Computed values

Calculations on the reaction [C2H3O2]* + CoCp(CO)2 → [C2H3O2]Co(C5H5)(CO)* + CO (CoCp(CO)2 = dicarbonyl(cyclopentadienyl)cobalt) at a full inhibitor layer of acetic acid (bound by AcOH → C2H3O2* + ½ H2; 6.7 per nm²), less one molecule per cell, on bare Cu(111) slab (1.48 nm² supercell) with optB88-vdW//r2SCAN+rVV10 (remark: not checked against measurements) yield a final-state energy with products adsorbed, relative to reactants at infinite separation of 0.88 eV and a ΔE, separated reactants → separated products of 0.92 eV. With rev-vdW-DF2//r2SCAN+rVV10, we obtain for the reaction HfCp(NMe2)3 → C11H22HfN3* + H* (by C-H scission, on the surface's metal atoms; HfCp(NMe2)3 = (cyclopentadienyl)tris(dimethylamido)hafnium) on Mo(110) with a (2×1) overlayer of 0.5 ML O in threefold hollow sites (1.12 nm² supercell) (remark: not checked against measurements; other bonds change too) a final-state energy with products adsorbed, relative to reactants at infinite separation of -2.26 eV. Calculations on the reaction MoO2Cl2 → MoO2Cl* + Cl* at a full inhibitor layer of butanethiol (bound by BuSH → C4H9S* + ½ H2; 6.1 per nm²), less one molecule per cell, on bare W(110) (1.48 nm² cell) with rev-vdW-DF2//r2SCAN+rVV10 (remark: not checked against measurements; the inhibitors move aside, over an unknown barrier; the reference layer relaxed to a lower form) yield a final-state energy with products adsorbed, relative to reactants at infinite separation of -3.51 eV. Calculations on the reaction Ru(tmm)(CO)3 → Ru(tmm)(CO)2* + CO* (Ru(tmm)(CO)3 = tricarbonyl(trimethylenemethane)ruthenium) on β-Mo2N-type W2N(001), tetragonal, bare (1.46 nm² supercell) with optB88-vdW//r2SCAN+rVV10 (remark: not checked against measurements; its electronic state is in doubt; the slab has a lower form) yield a final-state energy with products adsorbed, relative to reactants at infinite separation of -4.55 eV. Calculations on the reaction Ru(acac)2(CO)2 → Ru(acac)(CO)2* + acac* (Ru(acac)2(CO)2 = bis(acetylacetonato)dicarbonylruthenium) on bare Pt(111) slab (1.67 nm² supercell) with rev-vdW-DF2//r2SCAN+rVV10 (remark: not checked against measurements; its electronic state is in doubt) yield a final-state energy with products adsorbed, relative to reactants at infinite separation of -2.29 eV. With r2SCAN+rVV10, we obtain for the reaction C4H10O3P* → C4H10O2P* + O* at a full inhibitor layer of butylphosphonic acid (bound by BuPO3H2 → PC4H10O3* + ½ H2; 5.4 per nm²) on bare Co(0001) slab (1.47 nm² supercell) (remark: this method missed its lab check on layers' densities and losses; the products may lie far above their lowest places) a ΔE_rxn (adsorbed products) of 1.33 eV. With HSE06-D3(BJ)//r2SCAN+rVV10, we obtain for the reaction [C4H9S]* + Hf(NMe2)4 → NMe2* + [C4H9S]Hf(NMe2)3 (Hf(NMe2)4 = tetrakis(dimethylamido)hafnium) at a full inhibitor layer of butanethiol (bound by BuSH + NH2* → C4H9S* + NH3; 3.4 per nm²), less one molecule per cell, on Si(100)(2×1) saturated with one NH2/H pair per dimer (all NH2 on one side of the row) (1.18 nm² supercell) (remark: not checked against measurements) a final-state energy with products adsorbed, relative to reactants at infinite separation of -0.87 eV. Calculations on the reaction O-H* + Hf(OtBu)4 → O-Hf(OtBu)3* + tBuOH (Hf(OtBu)4 = tetrakis(tert-butoxo)hafnium) on (0001)-oriented 4H-SiC whose topmost Si atoms each carry one OH (1.80 nm² supercell) with optB88-vdW//r2SCAN+rVV10 (remark: not checked against measurements; on the hexagonally stacked one of this polytype's two terraces; the gaseous product is hardly bound there) yield a final-state energy with products adsorbed, relative to reactants at infinite separation of -1.57 eV.